dehydrated amorphous SiO2 with strained, exposed Si sites and 1.4 free OH/nm², N atom (bonded to H, C and Si, and to Si of the surface) of intact adsorbed SiH2(NHtBu)2, surface coverage 0.69 nm⁻² by PBEsol ΔSCF on r²SCAN+rVV10 geometries (remark: not checked against measurements; one small patch, and a learned potential made the glass; the surface is metastable, as it has a lower form) -> core-level N 1s binding-energy shift (relative to N bonded to H, C and Si in gaseous SiH2(NHtBu)2) 2.30 eV
monoclinic ZrO2(010) sandwiched between TiN(001) electrodes with an excess of 5.5 O atoms/nm², N atom (bonded to 6 Ti at 2.09 to 2.14 Å; 3.1 Å from the defect's centre; 4.3 Å into the electrode from the electrode's outer plane) at an N vacancy (4.3 Å into the electrode from the electrode's outer plane) in a stack by r²SCAN ΔSCF (remark: atoms' shifts narrowly missed their lab check; one small model of the interface) -> core-level N 1s binding-energy shift (relative to the same atom without the defect) 0.13 eV
surface-hydroxylated m-ZrO2(001) (7.5 OH_br/nm²), N atom (in C12H29N3Ta; bonded to C and Ta) of the adsorbed product of the step O-H* + Ta(NtBu)(NEt2)3 → O-Ta(NtBu)(NEt2)2* + HNEt2, surface coverage 0.93 nm⁻² by r²SCAN ΔSCF on r²SCAN+rVV10 geometries (remark: not checked against measurements; the product may have lower forms) -> core-level N 1s binding-energy shift (relative to N bonded to C and Ta in gaseous Ta(NtBu)(NEt2)3) -0.29 eV, initial-state part of the N 1s shift (relative to N bonded to C and Ta in gaseous Ta(NtBu)(NEt2)3) 0.61 eV, final-state (screening) part of the N 1s shift (relative to N bonded to C and Ta in gaseous Ta(NtBu)(NEt2)3) -0.90 eV
HfZrO4 [Pc], Ga on Hf's site next to N on O's site, polar orthorhombic phase, Hf and Zr in alternate (001) planes, charge +2, on the O site with 2 Hf at 2.12 to 2.24 Å and 2 Zr at 2.15 to 2.26 Å, atom: N with 2 O at 1.44 to 1.47 Å, 1 Ga at 1.96 Å and 2 Zr at 2.44 to 2.84 Å, part of the defect by HSE06 ΔSCF on r²SCAN geometries (remark: such values missed their lab check) -> core-level N 1s binding-energy shift (relative to N on O's site at charge -1) 6.47 eV